Computed values

Formula, Space group, Functional, Pressure coefficient of the band gap dE_g/dP [meV/GPa], Theoretical band-gap deformation potential dE_g/d ln V [eV], "Theoretical direct band gap deformation potential ∂E_g,dir/∂ln V [eV]", Hydrostatic bulk modulus [GPa]
O6TiWZn, P-31c, r2SCAN, -3.6, 0.53, 1.37, 146
wadeite (K2O9Si3Zr), -, r2SCAN, 83.5, -5.61, -4.56, 67.3